Calculations on Cs3Fe2ZnF9 (P63/mmc, hexagonal) with PBE+U yield an energy of formation of -2.76 eV/atom.
Calculations on Sn2Cd4Se3Te3 (P3m1) with PET-OMAD-S (machine-learned potential) yield an energy of formation of -0.31 eV/atom.
With GGA-PBE, we obtain for γ-indium(III) selenide (remark: doubtful: it includes the strain energy of another functional's geometry) an energy of formation of -0.52 eV/atom. In the lab, In2Se3 (phase not stated) shows a formation enthalpy of -82 kcal/mol (298 K).
Calculations on Hf2S3Se (Imm2, orthorhombic) with optB88-vdW (remark: doubtful: it includes the strain energy of another functional's geometry) yield an energy of formation of -1.53 eV/atom.
Calculations on HfPtS2Se2 (P3m1, trigonal) with LDA yield an energy of formation of -0.99 eV/atom.
Calculations on TaNb2P3 (P2/m, monoclinic) with GGA-PBEsol yield an energy of formation of -0.64 eV/atom.
With r²SCAN, we obtain for Ta2Nb3C2N3 (Amm2) an energy of formation of -0.96 eV/atom.
Calculations on ZrSiC2 (P3m1, trigonal) with GGA-PBEsol yield an energy of formation of -0.02 eV/atom.